Simulation summary

| Compound | Symmetry | Method | Result |
|---|---|---|---|
| hexagonal SnGa3Mg3 | #176 | r2SCAN | states at Fermi level with spin-orbit coupling 0.39 per eV per atom |
| Sc6Ge2TeS3 | C2/m | r2SCAN | states at Fermi level with spin-orbit coupling 0.30 per eV per atom |
| monoclinic ordered La3AsTe0.5S1.5 | #12 | r²SCAN+rVV10 | states at Fermi level with spin-orbit coupling 0.41 per eV per atom |
| tetragonal Hg2La3 | #139 | r2SCAN | states at Fermi level with spin-orbit coupling 0.92 per eV per atom |
| monoclinic PtMnNi2O8 | #10 | r²SCAN+U | states at Fermi level with spin-orbit coupling 0.29 per eV per atom |
| TaNb2Al2 | P4/mbm | r2SCAN | states at Fermi level with spin-orbit coupling 0.34 per eV per atom; cohesive energy with spin-orbit coupling 5.83 eV/atom |
| VMoIr6 | P-6m2 | r2SCAN | states at Fermi level with spin-orbit coupling 0.50 per eV per atom |
| monoclinic ZnScSb2 | #8 | r2SCAN | states at Fermi level with spin-orbit coupling 0.42 per eV per atom |
| trigonal AuPt2Sr6 | #162 | r2SCAN | states at Fermi level with spin-orbit coupling 0.48 per eV per atom |
| cubic SnPr3 | #221 | r2SCAN | states at Fermi level with spin-orbit coupling 1.22 per eV per atom |
| ScMgAgSn | Pmmm | r2SCAN | states at Fermi level with spin-orbit coupling 0.41 per eV per atom |
| Ta5Nb2Ni6 | R-3m | r2SCAN | states at Fermi level with spin-orbit coupling 1.05 per eV per atom; cohesive energy with spin-orbit coupling 6.24 eV/atom |
| orthorhombic Fe6ZrHf5 | #65 | r2SCAN | states at Fermi level with spin-orbit coupling 0.34 per eV per atom; cohesive energy with spin-orbit coupling 5.40 eV/atom |
| monoclinic Ir6CoB3 | #11 | r2SCAN | states at Fermi level with spin-orbit coupling 0.44 per eV per atom; cohesive energy with spin-orbit coupling 6.30 eV/atom |
| Yb2RhOsO6 | C2/m | r2SCAN | states at Fermi level with spin-orbit coupling 0.95 per eV per atom |
| monoclinic Al2AuCu8 | #12 | r2SCAN | states at Fermi level with spin-orbit coupling 0.29 per eV per atom |